Simulation summary

Methoxo(methyl)bis(methylcyclopentadienyl)hafnium adsorbed on a full inhibitor layer of pyridine (bound by pyridine → C5H4N* + ½ H2; 4.7 per nm²), less one molecule per cell, on bare W(110) slab (1.48 nm² slab cell, gas phase at 10 Pa) was studied in transition-state theory on r2SCAN+rVV10 (remark: not checked against measurements; the reference layer relaxed to a lower form; with estimated vibrations), where its common logarithm of the fraction of sites occupied by the intact molecule at equilibrium at 250 °C, disregarding reactions equals -5.9.

H2 adsorbed on a-Al2O3 (OH coverage 7.2 nm⁻²) after Ru(dmbd)(CO)3(g) → Ru(dmbd)(CO)2(ads) + CO(g) (1.11 nm² slab cell, gas phase at 10 Pa) was studied in transition-state theory on optB88-vdW//r2SCAN+rVV10 (remark: not checked against measurements; one patch of a glass that a learned potential made; the slab has a lower form), where its common logarithm of the fraction of sites occupied by the intact molecule at equilibrium at 250 °C, disregarding reactions equals -6.8.

(cyclopentadienyl)tris(dimethylamido)hafnium adsorbed on a full inhibitor layer of acetylacetone (enol) (bound by Hacac → C5H7O2* + ½ H2; 2.5 per nm²), less one molecule per cell, on bare Ru(0001) slab (1.57 nm² slab cell, gas phase at 10 Pa) was studied in transition-state theory on optB88-vdW//r2SCAN+rVV10 (remark: not checked against measurements; with estimated vibrations), where its common logarithm of the fraction of sites occupied by the intact molecule at equilibrium at 250 °C, disregarding reactions equals -4.1.

Within transition-state theory on rev-vdW-DF2//r2SCAN+rVV10, MoO2Cl2 adsorbed on a full inhibitor layer of bis(dimethylamino)dimethylsilane (bound by SiMe2(NMe2)2 → SiC6H17N2* + ½ H2; 2.0 per nm²) on bare Mo(110) (1.54 nm² cell, gas at 10 Pa) (remark: not checked against measurements; the adsorbed precursor is ionized, so this holds only at about one per cell; with estimated vibrations) is found to have a common logarithm of the fraction of sites occupied by the intact molecule at equilibrium at 400 °C, disregarding reactions of -4.7.

Within transition-state theory on HSE06-D3(BJ)//r2SCAN+rVV10, (1-ethyl-1,4-cyclohexadiene)(ethylbenzene)ruthenium adsorbed on a full inhibitor layer of bis(dimethylamino)dimethylsilane (bound by SiMe2(NMe2)2 + H* → SiC4H12N* + C2H7N; 2.1 per nm²) on a-SiO2 (4.1 OH/nm²) (1.45 nm² slab cell, gas phase at 10 Pa) (remark: not checked against measurements; one patch of a glass that a learned potential made; the slab has a lower form; with estimated vibrations) is found to have a common logarithm of the fraction of sites occupied by the intact molecule at equilibrium at 250 °C, disregarding reactions of -7.1.

Within transition-state theory on r2SCAN+rVV10, BCl3 adsorbed on bare Si(100), with buckled dimers (p(2×2)) (1.18 nm² cell, gas at 10 Pa) is found to have a common logarithm of the fraction of sites occupied by the intact molecule at equilibrium at 250 °C, disregarding reactions of -3.4.

HfCl4 adsorbed on a full inhibitor layer of 3-hexyne (bound by hexyne + H* → C6H11*; 2.5 per nm²), less one molecule per cell, on a-HfO2 (6.7 OH/nm²) (1.19 nm² slab cell, gas phase at 10 Pa) was studied in transition-state theory on rev-vdW-DF2//r2SCAN+rVV10 (remark: not checked against measurements; one patch of a glass that a learned potential made; with estimated vibrations), where its common logarithm of the fraction of sites occupied by the intact molecule at equilibrium at 250 °C, disregarding reactions equals -0.2.

MoCl5 adsorbed on bare Ir(111) slab (1.02 nm² slab cell, gas phase at 10 Pa) was studied in transition-state theory on rev-vdW-DF2//r2SCAN+rVV10 (remark: this method missed its lab check on desorption), where its common logarithm of the fraction of sites occupied by the intact molecule at equilibrium at 250 °C, disregarding reactions equals 0.0.

RuO4 adsorbed on a full inhibitor layer of trichloro(propyl)silane (bound by Si(nPr)Cl3 + H* → SiC3H7Cl2* + HCl; 2.6 per nm²) on a-Si3N4 with 4.3 NH2/nm² and 4.3 NH/nm² (1.16 nm² slab cell, gas phase at 10 Pa) was studied in transition-state theory on r2SCAN+rVV10 (remark: not checked against measurements; one patch of a glass that a learned potential made; the slab has a lower form; with estimated vibrations), where its common logarithm of the fraction of sites occupied by the intact molecule at equilibrium at 250 °C, disregarding reactions equals -7.9.

Butanethiol adsorbed on wurtzite-type CoO(0001) surface with a bridging OH coverage of 5.7 nm⁻² (model of the native oxide of Co) (1.40 nm² slab cell, gas phase at 10 Pa) was studied in transition-state theory on r2SCAN+rVV10 (remark: not checked against measurements; includes a rearrangement of the surface), where its common logarithm of the fraction of sites occupied by the intact molecule at equilibrium at 250 °C, disregarding reactions equals -3.1.

Within transition-state theory on r2SCAN+rVV10, acetic acid adsorbed on a-MoO3 surface (4.1 OH nm⁻²) representing the native oxide of molybdenum (1.46 nm² slab cell, gas phase at 10 Pa) (remark: not checked against measurements; one patch of a glass that a learned potential made) is found to have a common logarithm of the fraction of sites occupied by the intact molecule at equilibrium at 250 °C, disregarding reactions of -2.8.

Within transition-state theory on optB88-vdW//r2SCAN+rVV10, HfCl4 adsorbed on a full inhibitor layer of aniline (bound by aniline + OH* → C6H6N* + H2O; 3.8 per nm²) on disordered RuO2 layer on Ru(0001), with 3.8 OH per nm² (a model of ruthenium's native oxide) (1.57 nm² slab cell, gas phase at 10 Pa) (remark: not checked against measurements; its electronic state is in doubt; one patch of a glass that a learned potential made; with estimated vibrations) is found to have a common logarithm of the fraction of sites occupied by the intact molecule at equilibrium at 250 °C, disregarding reactions of -9.9.